cubic ScZr6N8 [No. 225] (compare: mixture) was studied in BEEF-vdW, where its DFT formation energy E_form (BEEF-vdW) equals -1.612 eV atom⁻¹, its standard deviation σ_BEEF of the formation energy E_f equals 0.239 eV atom⁻¹, its spread in the energy relative to the mixture of competing phases equals 10 meV atom⁻¹ and its fraction of the ensemble in which it is lower in energy than the mixture of competing phases equals 2 %.
hexagonal LaNi6Ge4 [No. 187] (compare: mixture) was studied in BEEF-vdW, where its DFT formation energy E_form (BEEF-vdW) equals -0.433 eV atom⁻¹, its standard deviation σ_BEEF of the formation energy E_f equals 0.101 eV atom⁻¹, its spread in the energy relative to the mixture of competing phases equals 27 meV atom⁻¹ and its fraction of the ensemble in which it is lower in energy than the mixture of competing phases equals 34 %.